DFT results

| Compound | Case | Method | Remark | Standard Gibbs energy change at 25 °C [kJ/mol] |
|---|---|---|---|---|
| aqueous conversion of [TaF5(H2O)2] (capped octahedral, singlet) to [TaF5(H2O)] (octahedral, singlet) | balanced by liquid water | PBE0-D3(BJ)/SMD//B3LYP-D4 with no outer waters | not checked against measurements | -23.8 |
| aqueous conversion of [Ga(C4H3O6)(H2O)3] (octahedral, singlet, ligand bound by 1 alcohol O and 2 carboxyl O, protonated at alcohol O) to [Ga(C4H4O6)(OH)(H2O)3] (octahedral, singlet, ligand bound by 1 alcohol O and 1 carboxyl O, protonated at alcohol O and carboxyl O) | balanced by liquid water; ligand, in any protonation state: L-tartrate | ωB97M-V/SMD//B3LYP-D4 with no outer waters | not checked against measurements | 11.1 |